Computed values

trigonal Ti$_2$Pt$_3$S$_3$Se$_7$ in P3m1, No. 156 by TM => density of states N(E) averaged over approximately E$_F$ ± 0.4 eV 0.251 states/eV per atom
Ti4O4TeS3 in I4mm, on the lattice of Zr4O4TeS3 by rev-vdW-DF2 => strong-absorption edge at α = 10 × 10⁴ cm⁻¹ 0.859 eV, reflectance R at λ = 589 nm 44.46 %, index of refraction at 589 nm 3.829, extinction coefficient at 589 nm 2.064, index of refraction at 193 nm 1.689, extinction coefficient at 193 nm 1.074
orthorhombic Co$_3$NiAl$_6$ in Amm2, No. 38, at the lattice parameters of Ru$_3$NiAl$_6$ by HISS => density of states N(E) averaged over approximately E$_F$ ± 0.2 eV 0.146 states/eV per atom, spin polarization P close to the Fermi level 18.65 %, largest local spin magnetic moment μ$_{spin}$ 1.604 μ_B
Pb2ScBiO6 in Fm-3m, on the lattice of Ba2ScBiO6 by HSE06 => average nearest-neighbour interatomic distance 2.257 angstrom, avg. NN distance at the Pb site (12 neighbors) 2.957 angstrom
tetragonal Mn$_4$CoPtNi$_4$ in P4/m, No. 83 by AM05 (remark: not the ground state) => magnetic moment per atom 1.6 μB/atom
triclinic C$_4$H$_4$Br$_2$ in P$\bar{1}$, No. 2 by LDA => hole effective mass (harmonic mean over directions) 3.010 m_e
rhombohedral PtCu$_5$Al in R3m, No. 160 by r2SCAN => lattice constant a 2.665 angstrom, c 43.27 angstrom, ρ$_{calc}$ 10.11 g/cc, average nearest-neighbour interatomic distance 2.545 angstrom
tetragonal NiCo$_2$Al$_3$ in I4/mmm, No. 139 by PBEsol => polycrystalline shear wave velocity 3.481 km/s, θ$_D$ from the mean sound velocity 515.2 K
trigonal WMo$_3$S$_7$Se in P3m1, No. 156 by r²SCAN+D3(BJ) => Hill shear modulus 41.53 GPa, Young's modulus (Voigt–Reuss–Hill average) 101.0 GPa, C$_{11}$ 233.7 GPa, C$_{12}$ 58.13 GPa, C$_{13}$ 10.34 GPa
monoclinic C$_{10}$H$_{10}$F$_6$BrN$_2$P in C2/m, No. 12 by HSE06+D3 => calculated electronic band gap 5.4 eV
tetragonal SrLaRu$_2$Si$_2$ in P4mm, No. 99 by r2SCAN => cell volume per atom 22 Å3/atom
hexagonal Nb$_5$Ge in P$\bar{6}$2m, No. 189 by r²SCAN+rVV10 => density of states N(E) averaged over approximately E$_F$ ± 0.2 eV 0.837 states/eV per atom
tetragonal Fe$_5$Pt$_4$Ni in P4/mmm, No. 123 by PBEsol => minimum optical phonon frequency ω$_{min}$ at the Γ point (imaginary modes negative) 48.10 cm⁻¹
monoclinic Fe$_2$Pt$_3$Ni$_2$ in Cm, No. 8, -1% (010) biaxial strain by PBEsol+DMFT => largest lasting magnetic moment of any d shell in the paramagnetic regime 2.599 μ_B, largest instantaneous d-electron local moment 2.811 μ_B
monoclinic C$_4$H$_9$Cl$_2$F$_3$O$_3$PSSb in P2$_1$/c, No. 14 by r²SCAN+D3(BJ) => formation energy -0.8 eV/atom
cubic ordered Sr$_{0.75}$Ca$_{0.25}$O in Pm$\bar{3}$m, No. 221 by r2SCAN => average electron effective mass 0.54 m_e